First-principles data

a collision-limit estimate on PBE0-D3(BJ) gives the gas-phase reaction [GaCl2Br]2 → 2 GaCl2Br (remark: not checked against measurements) a log10 of the upper-bound first-order rate constant (s⁻¹) in the high-pressure limit at 200 °C of 8.7, a log10 of the upper-bound first-order rate constant (s⁻¹) in the high-pressure limit at 300 °C of 10.5 and a log10 of the upper-bound first-order rate constant (s⁻¹) in the high-pressure limit at 400 °C of 11.8.

RPBE//r2SCAN+rVV10 predicts that the reaction Zn* + 2 F* + 2 H2(g) → Zn vacancy + ZnH2(g) + 2 HF(g) at a top Zn atom (originally bonded to 4 F and 1 O) on fluorinated w-ZnO(10-10) (11.9 F/nm²) (1.34 nm² supercell) (remark: r2SCAN+rVV10 missed its lab check on which materials etch; the surface is metastable, as it has a lower form) has a net reaction energy per atom removed of 2.28 eV.

a collision-limit estimate on r2SCAN-D4//PBE0-D3(BJ) predicts that the gas-phase reaction GeMe(OMe)3 → GeMe(OMe)2 + OMe (remark: not checked against measurements) has a log10 of the upper-bound first-order rate constant (s⁻¹) in the high-pressure limit at 200 °C of -19.7, a log10 of the upper-bound first-order rate constant (s⁻¹) in the high-pressure limit at 300 °C of -12.9 and a log10 of the upper-bound first-order rate constant (s⁻¹) in the high-pressure limit at 400 °C of -8.1.

r2SCAN+rVV10 predicts that the reaction O-H* + Si(nBu)(OH)3 → O-Si(nBu)(OH)2* + H2O (Si(nBu)(OH)3 = butyltrihydroxysilane) on methylated amorphous SiO2 (a model of SiOCH), with 2.8 Si-CH3 and 1.4 OH per nm² (1.45 nm² cell) (remark: one patch of a glass that a learned potential made; the slab may have a lower form) has a H–O separation at the saddle point for the bond that forms of 1.01 Å, a Si–O separation at the saddle point for the bond that forms of 2.14 Å, an O–H separation at the saddle point for the bond that breaks of 1.63 Å, a Si–O separation at the saddle point for the bond that breaks of 1.85 Å and a lower limit of the transition-state imaginary frequency of 201 cm^-1.

ωB97X-D3(BJ) gives the reactant complex of the gas-phase ligand exchange Nb((CH3)3CN)(N(CH3)2)3 + AlCl3 → Nb((CH3)3CN)(N(CH3)2)2Cl + Al(N(CH3)2)Cl2 (spin multiplicity 1) a relative entropy at 298 K and 1 bar (vs. separated reactants) of -199.2 J/(mol K) and a Hirshfeld charge of the first reactant fragment of 0.25 e.

r2SCAN+rVV10 predicts that a single CO molecule on suspended graphene with one H-terminated nanopore (one six-atom ring missing, one H on each of 6 rim atoms) (remark: r2SCAN+rVV10 missed its lab check on the few such cases measured) has an energy of the penetration transition state with respect to the free gas of 1.66 eV, a physisorption energy (negative if bound) of -0.195 eV and a permeation barrier from the physisorbed state of 1.85 eV.

DFT-PBEsol gives CaPdAl in Pbcm, orthorhombic (after r2SCAN structural relaxation, unit cell with c < a < b) a Fermi velocity averaged over the Fermi surface of 5.70 ×10⁵ m/s.

HSE06 on r2SCAN geometries gives an O atom (bonded to 1 Ga and 3 Zn; 3.36 Å from the defect) at interstitial H (charge -1; as a hydroxyl; nearest metals Zn at 2.5 Å, Ga at 2.5 Å, In at 2.6 Å, Zn at 2.6 Å and Zn at 2.9 Å) in amorphous In-Ga-Zn oxide (In:Ga:Zn = 1:3:6) (remark: such values missed their lab check; a learned potential made the glass; metals trap two of the electrons, and in HSE06 such forms are almost never as stable as charge +1; includes a lasting rearrangement of the glass; the sign means little, as η is near 1) an electric quadrupole coupling constant C_Q of the O-17 nucleus of 1.92 MHz.

r2SCAN+rVV10 gives Ta(NMe2)5 adsorbed on bare α-Al2O3(0001) (adsorbed without dissociation, 0.73/nm²) (remark: partly dissociated, with a bond stretched by over 18%; at best metastable, as a reacted form is lower in r2SCAN+rVV10) a Q$_{Bader}$(adsorbate), net of 0.03 e and a vacuum level shift ΔE$_{vac}$ due to adsorption of -1.19 eV.

detailed balance with unit sticking on r2SCAN+rVV10//rev-vdW-DF2 predicts that Al(C$_2$H$_5$)I$_2$ on Al-terminated Al$_3$Ti(110) (remark: the same calculation in rev-vdW-DF2 missed its lab check on binding energies) has a log10 of the desorption rate constant in s⁻¹ at 200 °C of -4.2, a log10 of the desorption rate constant in s⁻¹ at 300 °C of -0.4 and a log10 of the desorption rate constant in s⁻¹ at 400 °C of 2.3.

DFT (r2SCAN) gives a lattice vacancy in metallic rhodium in Fm-3m, cubic a defect relaxation volume (216-site supercell) of -5.2 Å³ and a minimum distance between the vacant lattice site and Rh of 2.65 Å.

DFT (LDA) predicts that anatase TiO2 with 1 Ba for Ti and 1 O vacancy in 8 formula units (lowest arrangement found, stress-free, space group Cm, the ideal anatase cell's axes a ≤ b, single domain at 0 K and fixed strain) (remark: the same calculation in r2SCAN+rVV10 missed its lab check; the anatase cell is probably only metastable; the anatase cell is partly reconstructed; functionals disagree over twofold along one direction; functionals give different space groups; the cell is polar, so this may be a frozen ferroelectric's response) has an average static dielectric constant of 37.7, a static dielectric constant ε$_0$ in the a direction of 61.1, a static ε$_r$ along b of 30.9 and a static relative permittivity along the c axis of 21.0.